DFT results

Calculations on Cr on Si's site in β-Si3N4 [P63/m] (charge 0, spin 1, about Cs symmetry, nucleus: N with 2 Si at 1.71 to 1.72 Å and 1 Cr at 1.84 Å, 1.84 Å from the atom with the most spin, mean of 2 alike) with r²SCAN on HSE06 geometries yield a quadrupole coupling eQVzz/h of ¹⁴N of -1.61 MHz and a net spin on the atom (in its Voronoi cell) of 0.032 electrons.

With r²SCAN on HSE06 geometries, we obtain for Na on the Ga site (NaGa) in hexagonal GaN (charge +1, spin 3/2, about C3v symmetry, nucleus: N with 3 Ga at 1.90 to 1.91 Å and 1 Na at 2.22 Å, 3.55 Å from the atom with the most spin) a quadrupole coupling eQVzz/h of ¹⁴N of 0.02 MHz and a net spin on the atom (in its Voronoi cell) of 0.290 electrons.